First-principles data

the gas-phase dissociation ZrCl3(OPh)⁺ → ZrCl3 + OPh⁺ was studied in ωB97M-V//ωB97X-D3(BJ) (remark: not checked against measurements), where its dissociation energy at 0 K equals 4.29 eV.

the gas-phase dissociation GeMe3(acac)⁺ (in loosely held pieces) → GeMe2(acac) + CH3⁺ (acac: acetylacetonato) was studied in ωB97M-V//ωB97X-D3(BJ) (remark: not checked against measurements), where its dissociation energy at 0 K equals 4.76 eV.